| Compound | Symmetry | Case | Theory | Remark | Result | measured |
|---|---|---|---|---|---|---|
| CaTaNO₂ | P4/mmm, no. 123 | - | HSE06@PBE | - | calculated smallest direct gap 1.872 eV | CaTaNO2 (perovskite, Pnma): optical gap 2.4 eV (powder, 298 K, diffuse reflectance onset) |
| ordered Hf₀.₅Ti₀.₅Cr₂ | Pmma, no. 51 | uniaxial strain ∥ [100]: -1.5% | r²SCAN+rVV10 | - | density of states within about 0.4 eV of the Fermi level 0.619 states/eV per atom; energy relative to the unstrained cell 2.038 meV/atom; uniaxial stress, positive in tension -3.071 GPa | - |
| Zr-Al compound ZrAl₆ | Fm-3m, no. 225 | - | OFR2 | - | energy of formation -0.2 eV/atom | - |
| Mg₂Cd₃S₃Se₂ | Imm2, no. 44 | - | HSE06 hybrid DFT | - | lattice constant a 4.180 Å; lattice constant b 4.187 Å; lattice constant c 29.32 Å; density 4.141 g/cm³; mean distance to the nearest neighbour 2.529 Å; shortest distance from Cd to its first shell of neighbours 2.554 Å | - |
| HfPt8 | I4/mmm | - | GFN1-xTB (tight binding) | - | volume 18 Å³/atom | - |
| Hg₂Cd₃S₃Se₂ | Imm2, no. 44 | - | HSE06 hybrid DFT | - | volume 27 Å³/atom | - |
| Ti-Ir-Cu-Al compound TiIrCuAl₅ | P3m1, no. 156 | +1% (0001) biaxial strain | r2SCAN meta-GGA | - | strain normal to the (0001) plane -1.076 % | - |
| rubidium potassium copper phosphide (Rb₃KCu₂P₂) | Pm, no. 6 | - | HSE06 hybrid DFT | - | calculated band gap 1.9 eV | - |
| sodium mercury lead antimonide (NaHgPbSb) | F-43m, no. 216 | - | MACE-MPA-0 (machine-learned potential) | without LO-TO splitting | top optical phonon 118 cm-1 | - |
| Ni5CdP | P4/mmm | - | HSE06 hybrid DFT | - | density of states within about 0.2 eV of the Fermi level 0.362 states/eV per atom | - |
| chromium diboride | R-3m, no. 166 | +2.4% (10-10) biaxial strain | optB88-vdW | - | density of states within about 0.2 eV of the Fermi level 0.445 states/eV per atom | - |
| Ni₉GeSb₂ | P4/mmm, no. 123 | -3% [001] uniaxial strain, lateral dimensions fixed | HSE06 hybrid DFT | - | density of states within about 0.4 eV of the Fermi level 0.406 states/eV per atom; energy relative to the unstrained cell 9.934 meV/atom; uniaxial stress, positive in tension -9.010 GPa | - |
| barium calcium tin oxide (Ba₃CaSn₂O₉) | P-3m1, no. 164 | -1% (10-10) biaxial strain | MACE-MPA-0 (machine-learned potential) | - | energy relative to the unstrained cell 1.662 meV/atom; mean in-plane stress, positive in tension -1.699 GPa | - |
| Mo-Rh-Co compound MoRh₂Co | Cmcm, no. 63 | - | DFT (PBEsol) | - | calculated band gap 0.0 eV | - |
| calcium zinc aluminum silicide (Ca₂Zn₄AlSi₃) | C222, no. 21 | - | DFT (PBEsol) | - | bulk modulus 73 GPa | - |
| BaAl₂GeO₆ | R-3, no. 148 | - | MACE-MPA-0+D3(BJ) (machine-learned potential) | - | lowest optical phonon at the zone centre (negative if imaginary) 55.08 cm⁻¹ | - |